Calculated properties

## H-covered 2×2 InN(0001) with adsorbed N adatoms, reaction Mg(C5H5)2(g) + H* → MgC5H5* + C5H6(g) (exchange with a surface group; the molecule's C atom bonds to the surface group's H atom, and the rest of the molecule stays on the surface) at a surface N adatom, surface supercell of 1.30 nm²
rev-vdW-DF2//r2SCAN+rVV10 results
remark: not checked against measurements; a barrierless path may exist; a higher saddle may lie on the way; the saddle covers only a later part of the step; the saddle covers only part of the step
reverse activation barrier measured from the adsorbed final state: 0.35 eV

## intermediate of the gas-phase ligand exchange Rh(EtCp)(cod) + Al(CH3)3 → Rh(CH3)(cod) + Al(EtCp)(CH3)2, singlet, with both the old and the new bonds; cod: 1,5-cyclooctadiene
ωB97X-D3(BJ) results
Al–C distance (bond formed in the reaction): 2.15 Å
aluminum-carbon bond order from Mayer analysis for the bond that the reaction forms: 0.74

## gaseous MoCl6, name: molybdenum hexachloride
G0W0@ωB97X-D3(BJ)//ωB97X-D3(BJ) results
remark: not checked against measurements
ionisation energy of occupied level 7, counted from the highest, degenerate levels grouped: 25.1 eV
ionisation energy of occupied level 8, counted from the highest, degenerate levels grouped: 25.9 eV

## amorphous In-Zn oxide (In:Zn = 2:1), hydroxyl's O at interstitial H (charge +1)
r2SCAN with half a core hole results
remark: such values missed their lab check; a learned potential made the glass; some sites aren't minima in HSE06; some sites include a lasting rearrangement of the glass
shift of the O K-edge absorption onset relative to the same atom without the defect, mean over the 10 sites bonded to 3 In: 2.11 eV
shift in the O K-edge absorption threshold from that of the same atom with no defect, average of the 3 sites with bonds to 1 indium and 1 zinc atoms: 1.94 eV
shift in the O K-edge absorption threshold from that of the same atom with no defect, average of the 4 sites with bonds to 1 indium and 2 zinc atoms: 2.13 eV
average shift in the center of gravity of the O K-edge absorption spectrum relative to the same atom without the defect (32 sites): 1.50 eV
shift in the centre of gravity of the O K-edge absorption with respect to the same atom in the absence of the defect, minimum across 32 sites: 1.17 eV
O K-edge absorption centroid shift relative to the same atom without the defect, maximum over 32 sites: 2.11 eV

## gas-phase ion-pair formation e⁻ + S(NHMe)(NEtMe) → S(NHMe)⁻ + NEtMe⁺ (rearranged) + e⁻
PBE0-D3(BJ)//ωB97X-D3(BJ) results
remark: not checked against measurements
0 K thermochemical threshold energy: 6.32 eV

## amorphous In-Zn oxide (In:Zn = 1:3), O atom (bonded to 2 In and 2 Zn; 2.06 Å from the defect) at interstitial H (charge -1; as a hydroxyl; nearest metals Zn at 2.5 Å, Zn at 2.6 Å, Zn at 2.7 Å, Zn at 2.7 Å and In at 2.9 Å)
HSE06 on r2SCAN geometries results
remark: such values missed their lab check; a learned potential made the glass; it may ionize in a larger cell; metals trap two of the electrons, and in HSE06 such forms are almost never as stable as charge +1; includes a lasting rearrangement of the glass
C_Q (e²qQ/h) of ¹⁷O: -2.30 MHz

## gas-phase dissociative electron attachment e⁻ + Sb(SiMe3)Cl2 → SbCl2 + SiMe3⁻
B2GP-PLYP-D3(BJ)//ωB97X-D3(BJ) results
remark: not checked against measurements
0 K thermochemical threshold energy: 1.82 eV

## gas-phase reaction IrF6 + CH3CH2OH → Ir(CH3CH2O)F5 + HF
ωB97M-V//ωB97X-D3(BJ) results
remark: this method missed its lab check on activation energies; strong spin-orbit coupling is left out
Δ‡H at 298 K (quartet path, vs. separated reactants): 66.2 kJ/mol

## Ru interstitial in a-CaMgSi2O6, q = +2, E_F = E_g/2 above the VBM, average of the lowest-energy sites of all cells
r²SCAN results
remark: not checked against measurements; a learned potential made the glass
solution energy with bulk ruthenium as the reference state: 3.09 eV
solution energy relative to a free ruthenium atom: -3.19 eV

## dimerized Si(100)-(2×1) with one terminal Si-I bond per dimer atom, etch step (*Si)2(*SiI)SiI + NH3(g) → (*Si)2(*SiI)Si(NH2) + HI(g) (NH3 replacing I), in-plane cell area of 1.18 nm²
RPBE//r2SCAN+rVV10 results
remark: r2SCAN+rVV10 missed its lab check on barriers; a higher saddle may lie on the way; includes the strain of a crowded layer
activation energy from the adsorbed state: 1.15 eV
E(TS) − E(separated reactants): 1.14 eV
reverse barrier from an intermediate: 1.27 eV

## amorphous ternary oxide containing indium and zinc in a mole ratio of 1 to 2, O atom (bonded to 2 In and 2 Zn at 1.98 to 2.24 Å), no defects, quench #6
r2SCAN with semicore states results
remark: such values missed their lab check; a learned potential made the glass
C_Q (e²qQ/h) of ¹⁷O: 2.39 MHz

## CoSi2 [Fm-3m, No. 225], O(i) defect, another low-energy site, O next to 2 Si, host Co displaced off lattice sites, 1.08 Å from the nearest ideal Co site
PBEsol on rescaled r2SCAN geometries results
remark: not checked against measurements
ΔE vs. r2SCAN ground-state site (O coordinated by 2 Si, off-site host Co), excl. ZPE: 0.04 eV

## second TS in the aqueous In-N bond-breaking reaction between H3PO4 and the In(OH)2(H2O)-NHIn(OH)2(H2O) cluster model of InN, 3 further explicit waters, etchant at 1 mol/L, a path on which the metal first binds the new group; at this point: In-N breaks and H transfer
ωB97M-V/SMD//B3LYP-D4 results
WBI of the In–N bond to the leaving group: 0.13
net atomic charge of the indium centre from intrinsic atomic orbitals: 1.57 e
net atomic charge of the leaving N from IAO population analysis: -1.01 e

## a free-standing (010) film of 10 cation layers cut from θ (C2/m) Al2O3, indexed on a 11.8 × 2.9 × 5.6 Å cell, with 6 H2O taken up on each face per 64 Å² cell
r2SCAN on r2SCAN+rVV10 geometries results
remark: not checked against measurements; sensitive to the arrangement of H
magnitude of the vacuum-level offset between the two faces: 0.00 eV

## ruthenium at a Σ = 7 (111) twist boundary in an fcc copper bicrystal, Cu-site substitution at the site of greatest compression, GB area per solute 1.16 nm²
r²SCAN results
remark: this method missed its lab check
segregation energy ΔE_seg from a bulk Cu substitutional site (negative if bound): 0.02 eV

## Mn-decorated Σ5(001) twist GB in fcc-Ir, dopant on Ir site, 2.71 dopant atoms/nm²
PBEsol + Landauer transport results
remark: the same calculation in r2SCAN missed its lab check on pure metals' clean boundaries; what a magnetic solute adds depends strongly on the functional; may not be converged
spin-up areal resistance: 1.37 fΩ m²
AR_↓: 1.56 fΩ m²